First-principles data

| crystal | system | theory | remark | bond cleavage energy at 0 K [eV] |
|---|---|---|---|---|
| removal of OCH3 from gaseous CHF2OCH3 to leave CHF2 | parent molecule: difluoromethyl methyl ether | ωB97M-V//ωB97X-D3(BJ) | not checked against measurements | 4.28 |
| removal of Si2H5 from gaseous Si2H5(NiPr2) to leave NiPr2 | parent molecule: (diisopropylamino)disilane | B2GP-PLYP-D3(BJ)//ωB97X-D3(BJ) | not checked against measurements | 3.62 |
| the gas-phase dissociation Si(OH)(OtBu) → Si(OtBu) + OH | - | B2GP-PLYP-D3(BJ)//ωB97X-D3(BJ) | not checked against measurements | 5.27 |
| gas-phase dissociation ZrCpCl → ZrCp + Cl | - | ωB97M-V//ωB97X-D3(BJ) | not checked against measurements; a ground state's spin is unsure | 5.63 |
| cleavage of the MoF4(NH2)–F bond in gas-phase MoF5(NH2) | - | B2GP-PLYP-D3(BJ)//ωB97X-D3(BJ) | not checked against measurements | 3.28 |
| gas-phase dissociation SiCpCl → SiCp + Cl | - | ωB97M-V//ωB97X-D3(BJ) | not checked against measurements | 4.62 |
| the gas-phase dissociation Ir(CO)2(NO) → Ir(CO)2 + NO | - | B2GP-PLYP-D3(BJ)//ωB97X-D3(BJ) | not checked against measurements | 2.28 |
| the gas-phase dissociation C3H6 → CH3CCH2 + H | parent molecule: propene | CCSD(T)//ωB97X-D3(BJ) | not checked against measurements | 4.57 |
| gas-phase dissociation CuCp(OH) → CuCp + OH | - | PBE0-D3(BJ)//ωB97X-D3(BJ) | not checked against measurements; the double hybrid and the other functionals disagree | 2.97 |
| gas-phase dissociation GaMe2(hfac) → GaMe2 + hfac | hfac: hexafluoroacetylacetonato | ωB97M-V//ωB97X-D3(BJ) | not checked against measurements | 4.88 |
| the gas-phase dissociation Fe(C2H4)(CO)3 → Fe(C2H4)(CO)2 + CO | - | B2GP-PLYP-D3(BJ)//ωB97X-D3(BJ) | not checked against measurements; a ground state's spin is unsure; spin-contaminated | 1.53 |
| gas-phase dissociation MnCpF → MnF + Cp | - | B2GP-PLYP-D3(BJ)//ωB97X-D3(BJ) | not checked against measurements | 3.30 |
| the gas-phase dissociation PClBr2 → PClBr + Br | - | PBE0-D3(BJ)//ωB97X-D3(BJ) | not checked against measurements | 2.59 |
| gas-phase dissociation AsEt2 → AsEt + C2H5 | - | ωB97M-V//ωB97X-D3(BJ) | not checked against measurements | 2.44 |
| the gas-phase dissociation HfF(OH)2 → Hf(OH)2 + F | - | PBE0-D3(BJ)//ωB97X-D3(BJ) | not checked against measurements | 6.72 |
| removal of OH from gaseous ZrF3(OH) to leave ZrF3 | - | r2SCAN-D4//ωB97X-D3(BJ) | not checked against measurements | 5.41 |